Calculated properties

With DFT-PBEsol, we obtain for barium tungsten fluoride (BaWF6) [P312] (remark: without LO-TO splitting) a top zone-centre optical mode of 612 1/cm.
With hybrid DFT (HSE06), we obtain for MgPb3Se3Te [R3m] (on the lattice of CdPb3Se3Te) (remark: without LO-TO splitting) a top zone-centre optical mode of 266 1/cm.
Calculations on cesium lead bromide (CsPbBr3) [R-3c] (+3% biaxial strain in the (0001) plane) with DFT-PBEsol (remark: without LO-TO splitting) yield a top zone-centre optical mode of 150 1/cm.
With DFT (r2SCAN), we obtain for CuMnAs [P4/nmm] (-3% biaxial strain in the (001) plane) (remark: not the ground state; doubtful: it relaxed to a cell whose proportions differ from the given one's by over 8%; without LO-TO splitting) a top zone-centre optical mode of 211 1/cm.
With rVV10, we obtain for Zr3S5Se [Cm] (remark: without LO-TO splitting) a top zone-centre optical mode of 315 1/cm.
With DFT-PBEsol, we obtain for Na3NbS2Se2 [Fmm2] (remark: without LO-TO splitting) a top zone-centre optical mode of 426 1/cm.
Calculations on Ga9NAs8 [P31m] (+1.6% biaxial strain in the (10-10) plane) with PET-MAD-S 1.6+D3(BJ) (machine-learned potential) (remark: without LO-TO splitting) yield a top zone-centre optical mode of 456 1/cm.
Calculations on nickel silicide (NiSi2) [Fm-3m] (+1% uniaxial strain along [110]) with vdW-DF2 (remark: without LO-TO splitting) yield a top zone-centre optical mode of 271 1/cm.